1. NaCuHfSe3(101) slab (Pnma, #62): DFT (r2SCAN) surface energy per unit area 0.4 J/m^2
2. FeB2O4 (P21/c), (100) surface: DFT (r2SCAN) surface energy per unit area 0.7 J/m^2
3. Sb4(BO4)(PO4)3(001) slab (Cm, #8): r2SCAN+rVV10 (remark: perhaps lowered by a distortion) surface energy per unit area 0.5 J/m^2
4. SrCuGa (P213), (110) surface: r2SCAN+rVV10 surface energy per unit area 1.0 J/m^2
5. NbBO4 (I-4), (100) surface: DFT (r2SCAN) surface energy per unit area 0.3 J/m^2
6. Y2IrO6(101) slab (P212121, #19): DFT (r2SCAN) surface energy per unit area 1.2 J/m^2
7. NaCl-type yttrium monoarsenide(100) slab: r2SCAN+rVV10 surface energy per unit area 0.9 J/m^2
8. Li3VO4 (Pmn21), (010) surface: DFT (r2SCAN) surface energy per unit area 0.5 J/m^2
9. Y3RuGe3 (C2/m), (001) surface: DFT (r2SCAN) surface energy per unit area 1.2 J/m^2
10. RbSb(100) slab (P21/c, #14): r2SCAN+rVV10 surface energy per unit area 0.2 J/m^2
11. Rh6CuAl5(110) slab (Cmmm, #65): DFT (r2SCAN) surface energy per unit area 2.5 J/m^2
12. Ti3GaN (Pm-3m), (110) surface: DFT (r2SCAN) surface energy per unit area 2.1 J/m^2
13. CsCl-type NiGa(111) slab, without spin polarization: DFT (PBEsol) surface energy per unit area 1.5 J/m^2
14. MgGeSb2(213) slab (I-42d, #122): r2SCAN+rVV10 (remark: may be polar) surface energy per unit area 0.7 J/m^2
15. TiW2Re(103) slab (Immm, #71): DFT (r2SCAN) surface energy per unit area 3.6 J/m^2
16. Ti8C4N3(001) slab (C2/m, #12): DFT (r2SCAN) surface energy per unit area 1.8 J/m^2